DFT results

[MACE-MPA-0 (machine-learned potential)] Ba₂Pd₂Ag (space group C2/c, no. 15), on the lattice of Sr2Pd2Ag: bulk elastic modulus = 60 GPa
[rVV10] C₁₈H₄I₄N₄S₄ (space group P1̄, no. 2): bulk elastic modulus = 17 GPa
[PET-OMat-S (machine-learned potential)] HfNbCrN₃ (space group C2/m, no. 12) (remark: not the ground state): bulk elastic modulus = 251 GPa
[PET-OMAD-S (machine-learned potential)] Pt₅AlGe (space group P4/mmm, no. 123): bulk elastic modulus = 214 GPa